When CdCuAg4 (space group No. 12) is calculated with DFT-r2SCAN, the average nearest-neighbor distance at the 12-coordinate Cd site is 2.877 angstrom.